crystal, system, functional, remark, result
reaction Mo(N(CH3)2)4* + O* → Mo(CH3NCH2)(N(CH3)2)3* + OH* on Mo(110), -, RPBE//rev-vdW-DF2, this method puts whole depositions too far uphill, reaction energy (each species adsorbed separately) -0.01 eV
dissociation of adsorbed RuO(CH2CHCHCH2) into adsorbed Ru(CH2CHCHCH2) and O on Ru(10-11), -, RPBE//rev-vdW-DF2, this method puts whole depositions too far uphill, reaction energy (each species adsorbed separately) -0.29 eV
amorphous HfO2 with 6.7 OH per nm², "reaction OH* + HexSH → C6H13S* + H2O (HexSH = hexanethiol), 1.19 nm² cell", optB88-vdW//r²SCAN+rVV10, not checked against measurements; one patch of a glass that a learned potential made, reaction energy (from the separated reactants to the adsorbed products) -1.24 eV; reaction energy (from the separated reactants to the separated products) -0.43 eV; desorption energy of the gaseous product 0.81 eV
bond cleavage in MoO2(NH2)Cl* yielding MoO2(NH)Cl* and H* on the Mo/N-terminated (001) facet of β-phase Mo2N, -, rev-vdW-DF2, this method puts whole depositions too far uphill; the program warned about an electronic state, reaction energy (each species adsorbed separately) 0.46 eV
the reaction CH3C(O)CHO* → CH3C(O)CO* + H* on Cu(111), -, optB88-vdW//rev-vdW-DF2, not checked against measurements, reaction energy (each species adsorbed separately) 0.59 eV
CH3CCH* dissociation to CH3CC* + H* over ε-TaN(10-11) with N termination, -, r²SCAN+rVV10//rev-vdW-DF2, not checked against measurements, reaction energy (each species adsorbed separately) 0.02 eV
"decomposition SiCl2I2* → SiCl2I* + I* over Si-terminated IrSi(011), indexed with b < a < c", -, rev-vdW-DF2, not checked against measurements, reaction energy (each species adsorbed separately) -1.77 eV
CH3CH(CH3)OH(ads) → CH3CH(CH3)O(ads) + H(ads) on Al-terminated γ-TiAl(110), -, optB88-vdW//rev-vdW-DF2, not checked against measurements, reaction energy (each species adsorbed separately) -1.29 eV
FSG (SiOF) with 7 at.% F (modeled as Si36F8O68), "reaction Si-F + H2 → Si-H + HF of one molecule with one Si-F bond, at one 1.59 Å bond picked for a low transition state, with the attacked Si bonded to F at 1.59, O at 1.60, O at 1.60 and O at 1.62 Å, and the leaving F to 1 Si", PBE0-D3(BJ) on r²SCAN+rVV10 geometries, the same calculation in r2SCAN+rVV10 missed its lab check on reaction energies; the glass is a bond-switching model, "reaction energy (from the free gas and the empty glass, with the by-product removed to the gas, negative if favourable) 1.27 eV"
amorphous Si3N4 with 4.3 NH2 and 4.3 NH per nm², "reaction NH2* + Hacac → acac* + NH3 (Hacac = acetylacetone (enol)), 1.16 nm² cell", ωB97M-V//r²SCAN+rVV10, not checked against measurements; its edge-sharing tetrahedra may be unusually reactive; one patch of a glass that a learned potential made; the slab has a lower form, reaction energy (from the separated reactants to the separated products) -0.58 eV
step in which adsorbed WO2(CH3)Cl and adsorbed H react to give adsorbed WO2Cl and adsorbed CH4 on W(110), -, r²SCAN+rVV10//rev-vdW-DF2, this method puts whole depositions too far uphill, reaction energy (each species adsorbed separately) 0.52 eV
reaction Al(iPr-amd)(C2H5)2* → Al(iPr-amd)(C2H5)* + C2H5* on Al-terminated θ-CuAl2(001), "iPr-amd: N,N'-diisopropylacetamidinate", RPBE//rev-vdW-DF2, this method puts whole depositions too far uphill, reaction energy (each species adsorbed separately) -0.89 eV
CH2NH_ads → CHNH_ads + H_ads on silicon-terminated NiSi2(111), -, RPBE//rev-vdW-DF2, not checked against measurements, reaction energy (each species adsorbed separately) 0.52 eV
dissociation of adsorbed CH3CH(CH2)NC into adsorbed CH3C(CH2)NC and H on Ni(111), -, rev-vdW-DF2, not checked against measurements, reaction energy (each species adsorbed separately) -0.30 eV
the reaction SiH4* → SiH3* + H* on Si-terminated C54-TiSi2(111) precovered with 8.8 Br per nm², 1.36 nm² cell, r²SCAN+rVV10//rev-vdW-DF2, not checked against measurements; the surface itself rearranges; the layer rearranges into a lower form than its reference; an adsorbed state may be short-lived; the layer has a lower arrangement that the search missed; the search may have missed a lower arrangement of the layer; may include a further rebuilding of the surface; the layer is metastable, reaction energy (each species adsorbed separately) 0.41 eV
amorphous SiO2 with 4.1 OH/nm², "reaction [C2H3O2]* + TiCl4 → Cl* + [C2H3O2]TiCl3 at a full inhibitor layer of acetic acid (bound by AcOH + OH* → C2H3O2* + H2O; 3.4 per nm²), less one molecule per cell,, 1.45 nm² cell", HSE06-D3(BJ)//r²SCAN+rVV10, not checked against measurements; one patch of a glass that a learned potential made; the slab has a lower form, reaction energy (from the separated reactants to the adsorbed products) -0.66 eV; reaction energy (from the separated reactants to the separated products) 0.31 eV